First-principles data

| compound | space group | functional | result |
|---|---|---|---|
| trigonal SnNi₄Ca₂Si | P3̄m1, trigonal | r²SCAN | imaginary dielectric function ε2 (interband only) at 0.5 eV 15; imaginary dielectric function ε2 (interband only) at 0.75 eV 5.2; imaginary dielectric function ε2 (interband only) at 1 eV 6.2; imaginary dielectric function ε2 (interband only) at 1.25 eV 10; imaginary dielectric function ε2 (interband only) at 1.5 eV 13; imaginary dielectric function ε2 (interband only) at 2 eV 9.5 |
| monoclinic ZrCrCa₂O₆ | P2₁/c, monoclinic | r2SCAN+U | formation energy relative to the convex hull 43 meV atom⁻¹; mass per unit volume 4.53 g/cm^3 |